CsMnInCl₆ in P312, trigonal was studied in PET-OMat-S (machine-learned potential), where its ΔHf equals -1.54 eV/atom.